First-principles data

PtRh (space group R-3m) by DFT-r2SCAN -> reflectance at a wavelength of 450 nm 75 %, reflectance at a wavelength of 550 nm 80 %, reflectance at a wavelength of 633 nm 80 %, reflectance at a wavelength of 650 nm 80 %
TiNiSi-type LaPtSn (space group Pnma) by DFT-r2SCAN -> reflectance at a wavelength of 450 nm 44 %, reflectance at a wavelength of 550 nm 45 %, reflectance at a wavelength of 633 nm 41 %, reflectance at a wavelength of 650 nm 42 %
ZnPt$_{2}$Hf (space group Fm-3m) by DFT-r2SCAN -> reflectance at a wavelength of 450 nm 27 %, reflectance at a wavelength of 550 nm 39 %, reflectance at a wavelength of 633 nm 76 %, reflectance at a wavelength of 650 nm 79 %
La2SiAs (space group Cmcm) by r²SCAN+rVV10 -> reflectance at a wavelength of 450 nm 37 %, reflectance at a wavelength of 550 nm 36 %, reflectance at a wavelength of 633 nm 37 %, reflectance at a wavelength of 650 nm 37 %
hexagonal ZrO (space group P-62m) by DFT-r2SCAN -> reflectance at a wavelength of 450 nm 50 %, reflectance at a wavelength of 550 nm 61 %, reflectance at a wavelength of 633 nm 52 %, reflectance at a wavelength of 650 nm 51 %
RhCa$_{4}$ (space group Pm-3m) by DFT-r2SCAN -> reflectance at a wavelength of 450 nm 45 %, reflectance at a wavelength of 550 nm 61 %, reflectance at a wavelength of 633 nm 55 %, reflectance at a wavelength of 650 nm 55 %
Zn$_{3}$Ir$_{2}$Zr$_{3}$ (space group P-62m) by DFT-r2SCAN -> reflectance at a wavelength of 450 nm 57 %, reflectance at a wavelength of 550 nm 52 %, reflectance at a wavelength of 633 nm 57 %, reflectance at a wavelength of 650 nm 57 %
Zn$_{2}$AuCu$_{2}$ (space group C2/m) by DFT-r2SCAN -> reflectance at a wavelength of 450 nm 54 %, reflectance at a wavelength of 550 nm 67 %, reflectance at a wavelength of 633 nm 87 %, reflectance at a wavelength of 650 nm 88 %
Ti$_{2}$PbNaO$_{6}$ (space group C2/c) by DFT-r2SCAN -> reflectance at a wavelength of 450 nm 19 %, reflectance at a wavelength of 550 nm 16 %, reflectance at a wavelength of 633 nm 14 %, reflectance at a wavelength of 650 nm 14 %
Ti3GaCN (space group P-3m1) by DFT-r2SCAN -> reflectance at a wavelength of 450 nm 51 %, reflectance at a wavelength of 550 nm 53 %, reflectance at a wavelength of 633 nm 53 %, reflectance at a wavelength of 650 nm 53 %
Pr2CBr (space group P63/mmc) by DFT-r2SCAN -> reflectance at a wavelength of 450 nm 30 %, reflectance at a wavelength of 550 nm 29 %, reflectance at a wavelength of 633 nm 28 %, reflectance at a wavelength of 650 nm 27 %
Zn$_{2}$Au$_{3}$Ba (space group Cmcm) by DFT-r2SCAN -> reflectance at a wavelength of 450 nm 54 %, reflectance at a wavelength of 550 nm 63 %, reflectance at a wavelength of 633 nm 64 %, reflectance at a wavelength of 650 nm 65 %
WTa$_{6}$Ti$_{2}$ (space group P-3m1) by DFT-r2SCAN -> reflectance at a wavelength of 450 nm 45 %, reflectance at a wavelength of 550 nm 43 %, reflectance at a wavelength of 633 nm 55 %, reflectance at a wavelength of 650 nm 58 %
NbTi$_{2}$S$_{6}$ (space group C2/m) by r²SCAN+rVV10 -> reflectance at a wavelength of 450 nm 21 %, reflectance at a wavelength of 550 nm 42 %, reflectance at a wavelength of 633 nm 45 %, reflectance at a wavelength of 650 nm 45 %
OsCaRa$_{2}$O$_{6}$ (space group Fm-3m) by DFT-r2SCAN -> reflectance at a wavelength of 450 nm 21 %, reflectance at a wavelength of 550 nm 18 %, reflectance at a wavelength of 633 nm 16 %, reflectance at a wavelength of 650 nm 15 %
Gd$_{2}$SbI$_{2}$ (space group P-3m1) by r²SCAN+rVV10 -> reflectance at a wavelength of 450 nm 19 %, reflectance at a wavelength of 550 nm 32 %, reflectance at a wavelength of 633 nm 32 %, reflectance at a wavelength of 650 nm 29 %